First-principles data

In experiments on GaN (P63mc), the work function is 4.1 eV. optB88-vdW gives the (110) surface of rock-salt GaN [Fm-3m] (13.4 Å film) a work function of 4.87 eV.

mBEEF predicts that the (100) face of InGaAs<sub>2</sub> [P-4m2] (slab thickness = 18.7 Å) has a conduction band minimum below the vacuum level of 4.43 eV.

PET-OMat-S (machine-learned potential) gives YNiZn<sub>3</sub> [P2<sub>1</sub>/m] an E<sub>form</sub> of -0.33 eV/atom.

r2SCAN meta-GGA predicts that a substitutional Ga impurity at the Al site (site 3 of 3) in HfNi<sub>4</sub>Al<sub>3</sub> [P4/mmm] (substituted fraction x = 1/12) has a D(E) averaged from about 0.4 eV below to about 0.4 eV above E<sub>F</sub> of 0.501 states/eV per atom.

r2SCAN meta-GGA gives a neutral missing Si atom (site 1 of 2) in hR6-CaSi<sub>2</sub> (24-atom simulation cell, Si-rich chemical potentials) an E<sub>form</sub> of 0.99 eV.

r2SCAN meta-GGA predicts that FrRbCu<sub>2</sub>Te<sub>2</sub> [Cm] has a m<sub>e</sub>* of 0.23 m₀.

HSE06 hybrid DFT gives the (110) face of MoCr<sub>4</sub> [I4/m] (slab thickness = 9.1 Å) a work function of 3.84 eV.

WC predicts that a neutral missing Se atom (site 4 of 6) in Mg<sub>3</sub>Cd<sub>5</sub>Se<sub>8</sub> [Pm] (32-atom host supercell) has a calculated widest band gap in the vicinity of the Fermi level of 1.653 eV and a calculated electronic gap between occupied and empty levels of 1.653 eV.

HSE06 hybrid DFT gives Sc<sub>3</sub>Pd<sub>2</sub> [P4/mbm] (remark: doubtful: it includes the strain energy of another functional's geometry) an E<sub>form</sub> of -0.82 eV/atom.

r2SCAN+SOC gives the (100) face of Ta<sub>3</sub>Al<sub>2</sub> [P4/mbm] (slab thickness = 10.4 Å) a calculated E<sub>gap</sub> of 0.00 eV.

r2SCAN meta-GGA gives Ga substituting for Ti in Ruddlesden–Popper Sr3Ti2O7 [I4/mmm] (1 in 8) a unit-cell parameter a of 3.904 Å, a c of 20.33 Å, an average of the 6 shortest interatomic distances from the doping site of 1.982 Å and a relative variation of the volume per atom of 0.024 %.

rigid-ion Morse (force field) predicts that ZrSnO<sub>4</sub> [C2/c] has a V/N of 11.8 A^3/atom.

HSE06 hybrid DFT predicts that KLuW2O8 [C2/c] has a calculated widest band gap in the vicinity of the Fermi level of 5.063 eV and a calculated electronic gap between occupied and empty levels of 5.063 eV.

BEEF-vdW gives Rb<sub>2</sub>AgBr<sub>3</sub>Cl [Amm2] a D(E) averaged from about 0.4 eV below to about 0.4 eV above E<sub>F</sub> of 0.356 states/eV per atom, a Hill-averaged shear modulus G<sub>H</sub> of 5.30 GPa, a Young's modulus (Voigt–Reuss–Hill average) of 13.47 GPa and a Voigt-Reuss-Hill Poisson ratio ν<sub>VRH</sub> of 0.270.

r2SCAN+SOC gives Pd substituting for Au in Ti6PtAu [Pm-3] (1 in 4) a D(E) averaged from about 0.4 eV below to about 0.4 eV above E<sub>F</sub> of 1.116 states/eV per atom.

HSE06 hybrid DFT predicts that a neutral missing O atom (next to 1 Pt and 2 Sn) in a sheet of SnPtO<sub>4</sub> (36-atom host supercell) (remark: doubtful) has a conduction band minimum below the vacuum level of 4.92 eV.

r2SCAN+D3(BJ) gives Rb<sub>2</sub>K<sub>2</sub>CdP<sub>2</sub> [R-3m] a direction-averaged hole mass m<sub>h</sub> (harmonic mean) of 2.014 m₀.

r2SCAN+D3(BJ)-ATM+SOC gives a substitutional Si impurity at the Ge site in TiCu<sub>2</sub>Ge [P4/mmm] (Si doping level: 12.5%) a D(E) averaged from about 0.4 eV below to about 0.4 eV above E<sub>F</sub> of 0.541 states/eV per atom.

SG4 predicts that the (11-20) face of VWTaC<sub>3</sub> [P3m1] (slab thickness = 7.6 Å) (remark: doubtful: it includes the strain energy of another functional's geometry) has an E<sub>surf</sub> of 3.29 J/m2.

GGA-PBEsol gives the (10-10) face of Mn<sub>2</sub>Fe<sub>3</sub>Al<sub>4</sub> [P-3m1] (slab thickness = 7.1 Å) a magnetic moment per atom of 1.09 μB per atom.

GGA-PBEsol gives a (101) surface slab of ZrCo<sub>2</sub>Ni<sub>4</sub> (thickness ≈ 11 Å, indices referred to the ordered cell, Pd substituted for the outermost Ni) an average nearest-neighbor distance of 2.354 Å, a geometric thickness (center to center of the outermost atoms) of 9.948 Å and a distance from a substituted site to the nearest host atom in the film of 2.407 Å.

mBEEF predicts that a substitutional Hf impurity at the Ta site in Ta<sub>3</sub>Ir [Pm-3n] (substituted fraction x = 1/24) (remark: doubtful: it includes the strain energy of another functional's geometry) has a substitutional energy of 0.01 eV.

MS1 gives a substitutional Mg impurity at the Ta site in TaCr<sub>2</sub> [Fd-3m] (substituted fraction x = 1/8) a D(E) averaged from about 0.4 eV below to about 0.4 eV above E<sub>F</sub> of 0.722 states/eV per atom.

rMS-RPBEl predicts that the (110) face of Ti<sub>2</sub>NbRh<sub>3</sub> [P4/mmm] (slab thickness = 6.2 Å) has a D(E) averaged from about 0.2 eV below to about 0.2 eV above E<sub>F</sub> of 0.792 states/eV per atom.

r2SCAN meta-GGA gives the (110) surface of Y5Ir4Ni [P4/mmm] (9.4 Å film) a work function of 3.53 eV.

PBEsol+DMFT predicts that the (110) face of monoclinic Tl2RuCl2Br4 [C2/m, No. 12] (11.3-Å-thick slab) has a largest lasting magnetic moment of any d shell in the paramagnetic regime of 1.714 μB and a largest instantaneous d-shell moment m<sub>inst</sub> of 2.115 μB.

mBEEF gives the (010) face of Ti<sub>3</sub>Se [Cmcm] (slab thickness = 4.7 Å) (remark: doubtful: it includes the strain energy of another functional's geometry) an E<sub>surf</sub> of 1.89 J/m2.

MGGAC gives a nanosheet of Zr<sub>2</sub>TaSnSe<sub>8</sub> [Pm] (N = 2 layers) a D(E) averaged from about 0.2 eV below to about 0.2 eV above E<sub>F</sub> of 0.261 states/eV per atom.

mBEEF gives a substitutional Ag impurity at the Ir site (site 1 of 2) in RuIr<sub>2</sub>Co [I-4m2] (substituted fraction x = 1/16) (remark: doubtful) a maximum site-projected spin moment of 1.844 μB.

r2SCAN meta-GGA gives a neutral Ir-on-Pt antisite defect (next to 6 Ir, 2 Pt and 4 Ti) in Ti<sub>2</sub>Ir<sub>3</sub>Pt<sub>3</sub> [Pmmm] (32-atom host supercell) a mean outward relaxation of the nearest neighbours around the defect of -0.017 Å and a maximum host-atom displacement Δr<sub>max</sub> of 0.033 Å.

PET-OMat-S (machine-learned potential) predicts that MgCu<sub>2</sub>SiS<sub>2</sub>Se<sub>2</sub> [Fmm2] has a lowest optical phonon frequency at Γ (imaginary shown as negative) of 59.09 1/cm.

DFT-LDA predicts that Nb substituting for Ta (next to 5 Se and 1 Te) in Ta2W2Se7Te [Pm] (1 in 4) (remark: doubtful: it includes the strain energy of another functional's geometry) has a substitutional energy of -0.19 eV.